Formula; Symmetry; System; Functional; Remark; Result
SrGa2Se4 (strontium gallium selenide); Cccm, orthorhombic; mobile holes (h⁺); r2SCAN+SOC; -; "Seebeck coefficient (1e+18 cm⁻³ doping, 600 K) 689 μV/K; Seebeck coefficient (1e+19 cm⁻³ doping, 600 K) 491 μV/K; Seebeck coefficient (1e+20 cm⁻³ doping, 600 K) 294 μV/K; Seebeck coefficient (1e+21 cm⁻³ doping, 600 K) 108 μV/K"
vacancy-ordered double perovskite Cs2TiCl6; -; mobile holes (h⁺); HSE06+SOC; -; "Seebeck coefficient (1e+18 cm⁻³ doping, 600 K) 809 μV/K; Seebeck coefficient (1e+19 cm⁻³ doping, 600 K) 611 μV/K; Seebeck coefficient (1e+20 cm⁻³ doping, 600 K) 413 μV/K; Seebeck coefficient (1e+21 cm⁻³ doping, 600 K) 216 μV/K"
Li2C2O4; P21/c, monoclinic; mobile holes (h⁺); HSE06+SOC; -; "Seebeck coefficient (1e+18 cm⁻³ doping, 600 K) 848 μV/K; Seebeck coefficient (1e+19 cm⁻³ doping, 600 K) 649 μV/K; Seebeck coefficient (1e+20 cm⁻³ doping, 600 K) 451 μV/K; Seebeck coefficient (1e+21 cm⁻³ doping, 600 K) 251 μV/K"
CuPt-ordered InGaP2; R3m; electrons; HSE06+SOC; -; "Seebeck coefficient (1e+18 cm⁻³ doping, 600 K) -324 μV/K; Seebeck coefficient (1e+19 cm⁻³ doping, 600 K) -151 μV/K; Seebeck coefficient (1e+20 cm⁻³ doping, 600 K) -84 μV/K"
Cs2NaVO4 (cesium sodium vanadium oxide); P21/m, monoclinic; mobile holes (h⁺); HSE06+SOC; The holes are so heavy that they may hop rather than move in bands, which the calculation assumes; "Seebeck coefficient (1e+18 cm⁻³ doping, 600 K) 870 μV/K; Seebeck coefficient (1e+19 cm⁻³ doping, 600 K) 671 μV/K; Seebeck coefficient (1e+20 cm⁻³ doping, 600 K) 473 μV/K; Seebeck coefficient (1e+21 cm⁻³ doping, 600 K) 275 μV/K"
CdZnSe2 (cadmium zinc selenide); R3m, rhombohedral; mobile holes (h⁺); HSE06+SOC; -; "Seebeck coefficient (1e+18 cm⁻³ doping, 600 K) 568 μV/K; Seebeck coefficient (1e+19 cm⁻³ doping, 600 K) 374 μV/K; Seebeck coefficient (1e+20 cm⁻³ doping, 600 K) 205 μV/K; Seebeck coefficient (1e+21 cm⁻³ doping, 600 K) 82 μV/K"
LiSbF4; P213, cubic; conduction electrons; HSE06+SOC; -; "Seebeck coefficient (1e+18 cm⁻³ doping, 600 K) -802 μV/K; Seebeck coefficient (1e+19 cm⁻³ doping, 600 K) -604 μV/K; Seebeck coefficient (1e+20 cm⁻³ doping, 600 K) -405 μV/K; Seebeck coefficient (1e+21 cm⁻³ doping, 600 K) -204 μV/K"
Ag2CdGeTe2Se2; Fmm2, orthorhombic; conduction electrons; HSE06+SOC; -; "Seebeck coefficient (1e+18 cm⁻³ doping, 600 K) -271 μV/K; Seebeck coefficient (1e+19 cm⁻³ doping, 600 K) -128 μV/K; Seebeck coefficient (1e+20 cm⁻³ doping, 600 K) -77 μV/K"
ilmenite-type AgSbO3; -; mobile holes (h⁺); HSE06+SOC; -; "Seebeck coefficient (1e+18 cm⁻³ doping, 600 K) 817 μV/K; Seebeck coefficient (1e+19 cm⁻³ doping, 600 K) 619 μV/K; Seebeck coefficient (1e+20 cm⁻³ doping, 600 K) 420 μV/K; Seebeck coefficient (1e+21 cm⁻³ doping, 600 K) 222 μV/K"
LiGaW2O8 (lithium gallium tungsten oxide); P2/c, monoclinic; conduction electrons; HSE06+SOC; -; "Seebeck coefficient (1e+18 cm⁻³ doping, 600 K) -771 μV/K; Seebeck coefficient (1e+19 cm⁻³ doping, 600 K) -573 μV/K; Seebeck coefficient (1e+20 cm⁻³ doping, 600 K) -375 μV/K; Seebeck coefficient (1e+21 cm⁻³ doping, 600 K) -180 μV/K"
AgMnO4; P21/c; holes; r2SCAN+SOC; The undoped crystal's own electrons and holes change the coefficient by 10 μV/K or more up to 10¹⁸ per cm³ at 600 K and up to 10²⁰ at 900 K, and the second set's often at heavier doping and lower temperature too. Those values hang on the gap, and on giving electrons and holes the same relaxation time. r2SCAN usually makes a gap too narrow. HSE06 gives these bands a gap of 1.41 eV; "Seebeck coefficient (1e+18 cm⁻³ doping, 600 K) 505 μV/K; Seebeck coefficient (1e+19 cm⁻³ doping, 600 K) 518 μV/K; Seebeck coefficient (1e+20 cm⁻³ doping, 600 K) 325 μV/K; Seebeck coefficient (1e+21 cm⁻³ doping, 600 K) 135 μV/K"
NaSmS2 (sodium samarium sulfide); R-3m, rhombohedral; mobile holes (h⁺); r2SCAN+SOC; -; "Seebeck coefficient (1e+18 cm⁻³ doping, 600 K) 730 μV/K; Seebeck coefficient (1e+19 cm⁻³ doping, 600 K) 532 μV/K; Seebeck coefficient (1e+20 cm⁻³ doping, 600 K) 336 μV/K; Seebeck coefficient (1e+21 cm⁻³ doping, 600 K) 158 μV/K"
BaSr3Sb2O; I4mm, tetragonal; conduction electrons; r2SCAN+SOC; The undoped crystal's own electrons and holes change the coefficient by 10 μV/K or more up to 10¹⁸ per cm³ at 900 K, and the second set's often at heavier doping and lower temperature too. Those values hang on the gap, and on giving electrons and holes the same relaxation time. r2SCAN usually makes a gap too narrow. HSE06 gives these bands a gap of 1.13 eV; "Seebeck coefficient (1e+18 cm⁻³ doping, 600 K) -433 μV/K; Seebeck coefficient (1e+19 cm⁻³ doping, 600 K) -241 μV/K; Seebeck coefficient (1e+20 cm⁻³ doping, 600 K) -90 μV/K"
Ga2TeS4; I4/m, tetragonal; mobile holes (h⁺); HSE06+SOC; -; "Seebeck coefficient (1e+18 cm⁻³ doping, 600 K) 654 μV/K; Seebeck coefficient (1e+19 cm⁻³ doping, 600 K) 456 μV/K; Seebeck coefficient (1e+20 cm⁻³ doping, 600 K) 264 μV/K; Seebeck coefficient (1e+21 cm⁻³ doping, 600 K) 113 μV/K"
TlTbSe2; R-3m; electrons; r2SCAN+SOC; -; "Seebeck coefficient (1e+18 cm⁻³ doping, 600 K) -743 μV/K; Seebeck coefficient (1e+19 cm⁻³ doping, 600 K) -545 μV/K; Seebeck coefficient (1e+20 cm⁻³ doping, 600 K) -348 μV/K; Seebeck coefficient (1e+21 cm⁻³ doping, 600 K) -165 μV/K"
Sr2BiSbO6; C2/m; holes; HSE06+SOC; -; "Seebeck coefficient (1e+18 cm⁻³ doping, 600 K) 682 μV/K; Seebeck coefficient (1e+19 cm⁻³ doping, 600 K) 484 μV/K; Seebeck coefficient (1e+20 cm⁻³ doping, 600 K) 288 μV/K; Seebeck coefficient (1e+21 cm⁻³ doping, 600 K) 107 μV/K"
Ca4Bi2O; I4/mmm; electrons; HSE06+SOC; -; "Seebeck coefficient (1e+18 cm⁻³ doping, 600 K) -436 μV/K; Seebeck coefficient (1e+19 cm⁻³ doping, 600 K) -245 μV/K; Seebeck coefficient (1e+20 cm⁻³ doping, 600 K) -105 μV/K"
monoclinic RbH2PO4; P21/m, monoclinic; conduction electrons; r2SCAN+SOC; -; "Seebeck coefficient (1e+18 cm⁻³ doping, 600 K) -493 μV/K; Seebeck coefficient (1e+19 cm⁻³ doping, 600 K) -298 μV/K; Seebeck coefficient (1e+20 cm⁻³ doping, 600 K) -123 μV/K"
Ca2MgO3; P-3m1; electrons; r2SCAN+SOC; -; "Seebeck coefficient (1e+18 cm⁻³ doping, 600 K) -649 μV/K; Seebeck coefficient (1e+19 cm⁻³ doping, 600 K) -451 μV/K; Seebeck coefficient (1e+20 cm⁻³ doping, 600 K) -258 μV/K; Seebeck coefficient (1e+21 cm⁻³ doping, 600 K) -97 μV/K"
LiSi2B; P42/nmc, tetragonal; mobile holes (h⁺); r2SCAN+SOC; -; "Seebeck coefficient (1e+18 cm⁻³ doping, 600 K) 434 μV/K; Seebeck coefficient (1e+19 cm⁻³ doping, 600 K) 245 μV/K; Seebeck coefficient (1e+20 cm⁻³ doping, 600 K) 132 μV/K; Seebeck coefficient (1e+21 cm⁻³ doping, 600 K) 116 μV/K"
langasite-type La3Ga5HfO14; -; conduction electrons; HSE06+SOC; -; "Seebeck coefficient (1e+18 cm⁻³ doping, 600 K) -471 μV/K; Seebeck coefficient (1e+19 cm⁻³ doping, 600 K) -277 μV/K; Seebeck coefficient (1e+20 cm⁻³ doping, 600 K) -111 μV/K"
BaTi4O9 (barium titanium oxide); Pmmn, orthorhombic; mobile holes (h⁺); r2SCAN+SOC; The holes are so heavy that they may hop rather than move in bands, which the calculation assumes; "Seebeck coefficient (1e+18 cm⁻³ doping, 600 K) 839 μV/K; Seebeck coefficient (1e+19 cm⁻³ doping, 600 K) 641 μV/K; Seebeck coefficient (1e+20 cm⁻³ doping, 600 K) 443 μV/K; Seebeck coefficient (1e+21 cm⁻³ doping, 600 K) 247 μV/K"
MgTiNi2Sb2 (magnesium titanium nickel antimonide); I-42d, tetragonal; conduction electrons; r2SCAN+SOC; The undoped crystal's own electrons and holes change the coefficient by 10 μV/K or more up to 10¹⁹ per cm³ at 600 K and up to 10²⁰ at 900 K, and the second set's often at heavier doping and lower temperature too. Those values, of which some even have their sign reversed, hang on the gap, and on giving electrons and holes the same relaxation time. HSE06 gives these bands a gap of 0.54 eV; "Seebeck coefficient (1e+18 cm⁻³ doping, 600 K) -49 μV/K; Seebeck coefficient (1e+19 cm⁻³ doping, 600 K) -419 μV/K; Seebeck coefficient (1e+20 cm⁻³ doping, 600 K) -295 μV/K; Seebeck coefficient (1e+21 cm⁻³ doping, 600 K) -127 μV/K"
Ba5SeS4; Immm, orthorhombic; conduction electrons; HSE06+SOC; -; "Seebeck coefficient (1e+18 cm⁻³ doping, 600 K) -588 μV/K; Seebeck coefficient (1e+19 cm⁻³ doping, 600 K) -391 μV/K; Seebeck coefficient (1e+20 cm⁻³ doping, 600 K) -202 μV/K; Seebeck coefficient (1e+21 cm⁻³ doping, 600 K) -64 μV/K"
BaLaCuSe3 (barium lanthanum copper selenide); Cmcm, orthorhombic; conduction electrons; HSE06+SOC; -; "Seebeck coefficient (1e+18 cm⁻³ doping, 600 K) -513 μV/K; Seebeck coefficient (1e+19 cm⁻³ doping, 600 K) -317 μV/K; Seebeck coefficient (1e+20 cm⁻³ doping, 600 K) -139 μV/K"
BiI3 (bismuth iodide); P-31m, trigonal; mobile holes (h⁺); HSE06+SOC; -; "Seebeck coefficient (1e+18 cm⁻³ doping, 600 K) 704 μV/K; Seebeck coefficient (1e+19 cm⁻³ doping, 600 K) 506 μV/K; Seebeck coefficient (1e+20 cm⁻³ doping, 600 K) 313 μV/K; Seebeck coefficient (1e+21 cm⁻³ doping, 600 K) 138 μV/K"
AgCuGeSe3; Cc; electrons; r2SCAN+SOC; The undoped crystal's own electrons and holes change the coefficient by 10 μV/K or more up to 10¹⁸ per cm³ at 300 K, up to 10¹⁹ at 600 K and up to 10²⁰ at 900 K, and the second set's often at heavier doping and lower temperature too. Those values hang on the gap, and on giving electrons and holes the same relaxation time. r2SCAN usually makes a gap too narrow. HSE06 gives these bands a gap of 0.41 eV; "Seebeck coefficient (1e+18 cm⁻³ doping, 600 K) -55 μV/K; Seebeck coefficient (1e+19 cm⁻³ doping, 600 K) -94 μV/K; Seebeck coefficient (1e+20 cm⁻³ doping, 600 K) -115 μV/K"
Cu2ZnSiSe2S2; Fmm2, orthorhombic; conduction electrons; HSE06+SOC; -; "Seebeck coefficient (1e+18 cm⁻³ doping, 600 K) -384 μV/K; Seebeck coefficient (1e+19 cm⁻³ doping, 600 K) -199 μV/K; Seebeck coefficient (1e+20 cm⁻³ doping, 600 K) -92 μV/K"
Cs2SnI6 (cesium tin iodide); Fm-3m, cubic; conduction electrons; HSE06+SOC; -; "Seebeck coefficient (1e+18 cm⁻³ doping, 600 K) -415 μV/K; Seebeck coefficient (1e+19 cm⁻³ doping, 600 K) -227 μV/K; Seebeck coefficient (1e+20 cm⁻³ doping, 600 K) -82 μV/K"
CsMgI3; P63/mmc; electrons; HSE06+SOC; -; "Seebeck coefficient (1e+18 cm⁻³ doping, 600 K) -550 μV/K; Seebeck coefficient (1e+19 cm⁻³ doping, 600 K) -353 μV/K; Seebeck coefficient (1e+20 cm⁻³ doping, 600 K) -173 μV/K; Seebeck coefficient (1e+21 cm⁻³ doping, 600 K) -55 μV/K"
SrAl2O4; P63; holes; HSE06+SOC; -; "Seebeck coefficient (1e+18 cm⁻³ doping, 600 K) 740 μV/K; Seebeck coefficient (1e+19 cm⁻³ doping, 600 K) 542 μV/K; Seebeck coefficient (1e+20 cm⁻³ doping, 600 K) 344 μV/K; Seebeck coefficient (1e+21 cm⁻³ doping, 600 K) 152 μV/K"
rhombohedral perovskite CsGeBr3; -; conduction electrons; HSE06+SOC; -; "Seebeck coefficient (1e+18 cm⁻³ doping, 600 K) -487 μV/K; Seebeck coefficient (1e+19 cm⁻³ doping, 600 K) -301 μV/K; Seebeck coefficient (1e+20 cm⁻³ doping, 600 K) -168 μV/K; Seebeck coefficient (1e+21 cm⁻³ doping, 600 K) -75 μV/K"